DFT results

Task: estimate the r2SCAN+rVV10 result for orthorhombic V$_{2}$Mo$_{3}$S$_{10}$ (Cmcm, orthorhombic) (remark: the magnetic order is undecided).
Answer: max. atomic moment 0.78 μ_B, volume magnetization μ$_{0M}$ 0.06 T, modulus of the electron spin polarization P(E$_{F}$) 8 % and min(E$_{non}$-FM) − E$_{FM}$ 0.0 meV per magnetic atom

Q: What does r²SCAN give for tetragonal Cu$_{2}$InGaSe$_{4}$ (I$\bar{4}$, tetragonal)?
A: The shear modulus μ is 27 GPa and the Young's modulus (Y) is 72 GPa.

Q: What does r2SCAN+rVV10 give for tetragonal Co$_{3}$MnSe$_{4}$ (I4/mmm, tetragonal)?
A: The ΔE$_{f}$ is -0.31 eV atom⁻¹.

Q: What does r²SCAN give for triclinic LaPtNbO$_{6}$ (P$\bar{1}$, triclinic)?
A: The ΔE$_{f}$ is -2.45 eV atom⁻¹.

Q: What does PBEsol+DMFT at 600 K with a fixed double counting give for hexagonal Nb$_{7}$Fe$_{6}$B$_{8}$ (P6/m, hexagonal) (double counting: fixed, bands: pbesol, kelvin: 600)?
A: The minimum of the magnetic-ion character at the VBM and at the CBM (DMFT, 0 if gapless or if the gap is set by a wide band) is 0.00 %.

Task: estimate the r²SCAN result for FeRhSb (F-43m).
Answer: max. atomic moment 3.43 μ_B, volume magnetization μ$_{0M}$ 0.84 T, modulus of the electron spin polarization P(E$_{F}$) 9 % and min(E$_{non}$-FM) − E$_{FM}$ 38 meV per magnetic atom

Q: What does r2SCAN+rVV10 give for trigonal Cu$_{2}$MnWTe$_{5}$ (P3, trigonal)?
A: The ΔE$_{f}$ is -0.14 eV atom⁻¹.

Q: What does derived from r2SCAN and from the RPA on formation and cohesion (on r2SCAN's orbitals) give for tetragonal Rh$_{4}$Ga$_{2}$P (P4/mmm, tetragonal)?
A: The RPA–DFT formation energy discrepancy is 0.06 eV atom⁻¹.

Task: estimate the r²SCAN result for orthorhombic LaSc$_{2}$Ge$_{3}$ (Cmcm, orthorhombic).
Answer: calculated band gap 0.00 eV

Q: What does r2SCAN+U give for Cu6FeAlRh6O15 (P3m1)?
A: The calculated smallest direct band-gap energy E$_{g}$,dir is 0.75 eV.

Q: What does r2SCAN+rVV10 give for TiP3N6 (P21212)?
A: The magnetization M is 0.00 μB per atom.

Q: What does r²SCAN give for monoclinic Ag$_{2}$IrGa (P2/m, monoclinic)?
A: The theoretical density is 12.77 g/cm3, the ΔE vs. competing phases is 86 meV atom⁻¹, the cohesive energy (E$_{coh}$) is 4.06 eV atom⁻¹ and the D(E$_{F}$) is 0.26 per eV per atom.

Q: What does r²SCAN give for ZrTi3CrMn3Fe4 (R3m)?
A: The ΔE vs. competing phases is 57 meV atom⁻¹ and the D(E$_{F}$) is 0.56 per eV per atom.

Task: estimate the r2SCAN+rVV10 result for monoclinic RuNb$_{2}$O$_{7}$ (P2$_{1}$/c, monoclinic).
Answer: cell volume per atom 11.4 A^3/atom

Task: estimate the r²SCAN result for rhombohedral Ca$_{3}$Y$_{2}$Sb$_{4}$ (R3, rhombohedral).
Answer: calculated band gap 0.75 eV

Task: estimate the r²SCAN result for hexagonal ThAlSi$_{2}$ (P$\bar{6}$m2, hexagonal).
Answer: magnetization M 0.00 μB per atom